First-principles data

Calculations on Ca3Pd4Ge4 [Immm] (at 300 K) with r2SCAN meta-GGA yield a median free path (heat carriers) of 26 nm, a median speed (heat carriers) of 2.2 km/s and a median lifetime (heat carriers) of 11 ps.